Computed values

1. AgNi2AuO4 [P-6m2]: r²SCAN+U Ag 4d partial density of states at the Fermi level per eV per Ag atom 0.18, Ni 3d partial density of states at the Fermi level per eV per Ni atom 0.38, Au 5d partial density of states at the Fermi level per eV per Au atom 0.46, O 2p partial density of states at the Fermi level per eV per O atom 0.46